an O vacancy in amorphous In-Ga-Zn oxide (In:Ga:Zn = 2:1:3), mean over sites by HISS + transition-state theory with r2SCAN prefactors (remark: a learned potential made the glass; not checked against measurements) -> common logarithm of the vacancy jump frequency in s⁻¹ over the lowest barrier, charge state +2, at 100 °C 4.9, common logarithm of the vacancy jump frequency in s⁻¹ over the lowest barrier, charge state +2, at 250 °C 7.2, common logarithm of the vacancy jump frequency in s⁻¹ over the lowest barrier, charge state +2, at 400 °C 8.4
interstitial H₂ in a-InGaZnO with In:Ga:Zn = 4:1:1, mean over sites next to voids by HISS + transition-state theory with r2SCAN prefactors (remark: a learned potential made the glass; not checked against measurements) -> log10 of the per-second rate of H₂ relocation over the lowest barrier, 0 charge state, 100 °C -0.8, log10 of the per-second rate of H₂ relocation over the lowest barrier, 0 charge state, 250 °C 3.0, log10 of the per-second rate of H₂ relocation over the lowest barrier, 0 charge state, 400 °C 5.0
an O vacancy holding two H in amorphous In-Zn oxide (In:Zn = 1:5), mean over sites by HISS + transition-state theory with r2SCAN prefactors (remark: a learned potential made the glass; not checked against measurements; a larger cell would probably lower r2SCAN's barrier at most sites) -> log10(Γ/s⁻¹) of the minimum-barrier 2 H(metal) → H(metal) + hydroxyl transition, q = 0, T = 100 °C -4.6, log10(Γ/s⁻¹) of the minimum-barrier 2 H(metal) → H(metal) + hydroxyl transition, q = 0, T = 250 °C 0.5, log10(Γ/s⁻¹) of the minimum-barrier 2 H(metal) → H(metal) + hydroxyl transition, q = 0, T = 400 °C 3.4
two H sitting in one O vacancy of amorphous In-Ga-Zn oxide having In:Ga:Zn = 1:1:2, mean across sites by HISS + transition-state theory with r2SCAN prefactors (remark: a learned potential made the glass; not checked against measurements; in r2SCAN it would probably ionise first at some sites) -> log10 of the rate per second for two metal-bound H converting to H₂, lowest-barrier path, charge 0, at 100 °C -5.6, log10 of the rate per second for two metal-bound H converting to H₂, lowest-barrier path, charge 0, at 250 °C -0.2, log10 of the rate per second for two metal-bound H converting to H₂, lowest-barrier path, charge 0, at 400 °C 2.9
O vacancy with two H inside, in amorphous GaZnO (cation ratio Ga:Zn = 2:1), mean across sites by DD-PBE0 + transition-state theory with r2SCAN prefactors (remark: a learned potential made the glass; not checked against measurements) -> log10(Γ/s⁻¹) of the minimum-barrier 2 H(metal) → H(metal) + hydroxyl transition, q = 0, T = 100 °C -10.3, log10(Γ/s⁻¹) of the minimum-barrier 2 H(metal) → H(metal) + hydroxyl transition, q = 0, T = 250 °C -3.5, log10(Γ/s⁻¹) of the minimum-barrier 2 H(metal) → H(metal) + hydroxyl transition, q = 0, T = 400 °C 0.3
an O vacancy holding one H in amorphous In-Ga-Zn oxide (In:Ga:Zn = 3:1:2), mean over sites by DD-PBE0 + transition-state theory with r2SCAN prefactors (remark: a learned potential made the glass; not checked against measurements; in r2SCAN it would probably ionise first at some sites) -> base-10 logarithm of the transition-state-theory rate (per second) of the lowest-barrier H hop between metal neighbors, q = +1, 100 °C -8.4, base-10 logarithm of the transition-state-theory rate (per second) of the lowest-barrier H hop between metal neighbors, q = +1, 250 °C -2.4, base-10 logarithm of the transition-state-theory rate (per second) of the lowest-barrier H hop between metal neighbors, q = +1, 400 °C 1.0
interstitial H in amorphous In-Zn oxide (In:Zn = 1:1), mean over sites by HSE06 (relaxed in HSE06) + transition-state theory with r2SCAN prefactors (remark: a learned potential made the glass; not checked against measurements) -> log10 of the intersite proton jump rate in Hz at 100 °C, lowest-barrier hop between O sites, charge state +1 4.5, log10 of the intersite proton jump rate in Hz at 250 °C, lowest-barrier hop between O sites, charge state +1 6.9, log10 of the intersite proton jump rate in Hz at 400 °C, lowest-barrier hop between O sites, charge state +1 8.1
an O vacancy holding one H in amorphous InGaZnO4 of low density (5.53 g/cm³), mean over sites by DD-PBE0 + transition-state theory with r2SCAN prefactors (remark: a learned potential made the glass; not checked against measurements) -> base-10 logarithm of the transition-state-theory rate (per second) of the lowest-barrier H hop between metal neighbors, q = +1, 100 °C -6.3, base-10 logarithm of the transition-state-theory rate (per second) of the lowest-barrier H hop between metal neighbors, q = +1, 250 °C -0.6, base-10 logarithm of the transition-state-theory rate (per second) of the lowest-barrier H hop between metal neighbors, q = +1, 400 °C 2.6